{"formula": "RuCo", "sg": "P3m1, #156", "xc": "MACE-MPA-0 (machine-learned potential)", "formation enthalpy [eV atom⁻¹]": 0.13}
{"formula": "rutile (TiO2)", "case": "+2% strain applied along the [100] axis", "xc": "HSE06 hybrid DFT", "calculated VBM–CBM gap [eV]": 3.43, "lab value": "unstrained TiO2 (rutile, P42/mnm): band gap 3.02 eV (direct)"}